{"compound": "pristine Si(100) in the p(2×2) buckled-dimer reconstruction after an uptake of 0.8 HBr nm⁻²", "system": "recoil ejection of SiBr from the surface, kick along the outward normal to the group SiBr as a whole, which has 3 Si-Si bonds to the surface and whose Si lies 2.09 Å below the highest atom, 1.18 nm² cell at 0 K, one trajectory after a recoil of 17.86 eV", "method": "r²SCAN molecular dynamics", "kinetic energy of the SiBr along the normal (at 74.77 fs) [eV]": 8.71, "kinetic energy of the SiBr along the normal (at 89.33 fs) [eV]": 7.95, "kinetic energy of the SiBr along the normal (at 102.41 fs) [eV]": 7.49, "kinetic energy of the SiBr along the normal (at 115.61 fs) [eV]": 7.17}